Simulation summary

Calculations on B2 RuGa in Pm-3m (r2SCAN lattice parameters and atomic positions) with GGA-PBEsol yield an average Fermi velocity of 6.57 ×10⁵ m/s.

Calculations on an O vacancy holding two H in amorphous InGaZnO4 (mean over sites, Fermi level at the conduction band minimum, against ½O2 and ½H2) with HSE06 (relaxed in HSE06) (remark: a learned potential made the glass; not checked against measurements) yield a charged-state formation energy (q = +2) of 2.73 eV.